First-principles data

Crystal, Theory, Closest atomic contact across the interface [Å], Interface dipole Δ [eV]
"KLaO2(0001) with an AlB2(10-12) overlayer, lattice match 2", r²SCAN+rVV10, 3.00, 3.22
SrGeTeO6(0001) with an Au(111) overlayer, r²SCAN+rVV10, 3.24, 0.970